Calculated properties

Q: What does DFT-LDA give for Au substituting for Zn in Ca3Mg7Zn2 [R-3m] (1 in 8) (remark: doubtful: it includes the strain energy of another functional's geometry)?
A: The substitution energy E_sub is -1.3 eV.

Q: What does DFT (PBEsol) give for neutral H_i in BiFeO4 [#65] (24-atom supercell, elemental reference states) (remark: doubtful)?
A: The formation enthalpy is -1.4 eV.

Q: What does DFT (PBEsol) give for Zr3V3C [Fd-3m]?
A: The ΔEf is -0.2 eV atom⁻¹.

Task: estimate the r2SCAN meta-GGA result for the (001) surface of CdAs2 [P41212] (15.4 Å film).
Answer: calculated minimum direct band gap 1.525 eV

Task: estimate the BEEF-vdW result for Sb_Si (site 1 of 2) in Si3Ti2 [#69] (1-in-18 replacement).
Answer: substitution energy E_sub 0.6 eV

Task: estimate the HSE06 hybrid DFT result for the (100) surface plane of GdOs2Si2 [#139] (6.2-Å-thick slab).
Answer: density of states within about 0.2 eV of the Fermi energy 0.511 states/eV per atom, spin polarisation near the Fermi level 17.54 % and highest spin magnetic moment among all atomic sites 7.143 Bohr magnetons

Q: What does DFT (PBEsol) give for P_S (site 3 of 4) in RbS2Sb [#2] (1-in-16 replacement)?
A: The net spin magnetic moment per cell is 1 Bohr magnetons and the highest spin magnetic moment among all atomic sites is 0.294 Bohr magnetons.

Task: estimate the r2SCAN meta-GGA result for Li substituting for Ti in β-Ti3Au [Pm-3n] (1 in 24).
Answer: substitution energy E_sub 1.4 eV